First-principles data

| Crystal | Case | Functional | Adsorption energy of CO by HSE06+D4 [eV] |
|---|---|---|---|
| half-Heusler MgAuSn | (111) face | the study of adsorption in HSE06+D4 (starting from r2SCAN's structures) | -0.44 |